PBE0-D3(BJ) run on gas-phase reaction SnCl3Br → SnCl3 + Br finished: initial-state Sn-Br bond length for the ligand that is lost = 2.433 Å, total Wiberg-Mayer bond order to the leaving ligand = 0.91, inverse compliance constant of the breaking bond = 213 N/m, Q_Bader(L), L = leaving ligand, reactant geometry = -0.43 e, non-ZPE-corrected dissociation energy to fragments in their unrelaxed geometries = 309 kJ mol⁻¹
PBE0-D3(BJ) run on the gas-phase reaction SnBr2 → SnBr + Br finished: initial-state Sn-Br bond length for the ligand that is lost = 2.515 Å, total Wiberg-Mayer bond order to the leaving ligand = 1.02, inverse compliance constant of the breaking bond = 163 N/m, Q_Bader(L), L = leaving ligand, reactant geometry = -0.55 e, non-ZPE-corrected dissociation energy to fragments in their unrelaxed geometries = 355 kJ mol⁻¹